r2SCAN gives rhombohedral ordered Mg0.25Zn0.75Se0.75Te0.25 (11-20) in R3m (6.2 Å slab) an ionization energy of 5.84 eV.
BLYP predicts that monoclinic barium copper oxide (BaCu2O3) in P2/m has a volume of 16.3 Å³ per atom.
r2SCAN predicts that Se substituting for Si in chalcopyrite MgSiAs2 in I-42d (1 in 8) has a lattice constant a of 5.930 Å, a lattice constant c of 10.87 Å, a mean distance from the doped site to its 4 nearest neighbours of 2.626 Å and a change in volume per atom of 2.176 %.
r2SCAN predicts that Ag2In3 in C2/m has a lattice constant a of 10.51 Å, a lattice constant b of 3.261 Å, a lattice constant c of 7.190 Å, a density of 8.603 g/cm³, a mean distance to the nearest neighbour of 2.936 Å and a β of the conventional cell of 118.6 °.
r2SCAN+D4 predicts that monoclinic ordered In0.6Al0.4P (010) in Cm (6.1 Å slab) has an electron affinity of 4.68 eV.
HSE06 gives the (001) face of monoclinic scandium sulfide (Sc5S2) in C2/c (9.3 Å slab) a calculated band gap of 0.00 eV.
LDA gives a (110)-cut slab of NbPd2 intermetallic (approximately 9 Å thick) a work function of 5.02 eV.
PBEsol predicts that Cu_{Ru} in tetragonal yttrium ruthenium phosphide (YRu4P2) in P42/mnm (1/16 substitution) has a substitution energy of 0.53 eV.